Computed values

1. WS2 (space group P6_3/mmc, no. 194), +1.2% biaxial strain in the (0001) plane: PBE+D3(BJ) unit-cell edge length a 3.191 Å, lattice parameter c 12.09 Å, density ρ 7.725 g cm⁻³, avg. NN distance rNN 2.415 Å, shortest W nearest-neighbour distance 2.415 Å, maximum first-shell bond length around tungsten 2.415 Å [measured: unstrained WS2 (2H, P63/mmc): a = 3.154 Å; unstrained WS2 (P63/mmc): density = 7.725 g/cm³ (single crystal, X-ray density, X-ray diffraction)]